With r²SCAN, we obtain for the (010) surface of Ni2GeSi (Pmc21) (11.5 Å film) a surface formation energy of 2.17 J m-2.
With vdW-DF-cx, we obtain for an InScAl₂O₆(001) slab (P2₁/c, No. 14) (7.7 Å film) (remark: doubtful: it includes the strain energy of another functional's geometry) a surface formation energy of 1.63 J m-2.